Within DFT-HSE06, Hf_Si–Hf_Si in low quartz (silica) (charge +1, spin 1/2, about C1 symmetry, nucleus: Si with 4 O at 1.59 to 1.63 Å, 3.53 Å from the atom with the most spin) is found to have a local spin population from Voronoi analysis of 0.000 electrons and a Nd↑ − Nd↓ in the atom's PAW sphere of 0.001 electrons.